Calculated properties

- C7H6N4O (P-1, triclinic): rVV10 atomic volume 10.2 Å3/atom
- Mn2NbS6 (C2/m, monoclinic): r2SCAN+rVV10 bulk elastic modulus 40 GPa
- AgAlTi (P6_3/mmc, hexagonal): HSE (remark: without LO-TO splitting) ω_max(Γ) 309 cm^-1
- Ca2NbO6Ru (C2/m, monoclinic): MACE-MPA-0 (machine-learned potential) frequency of the lowest Γ-point optical mode (negative values denote imaginary frequencies) 87.27 cm^-1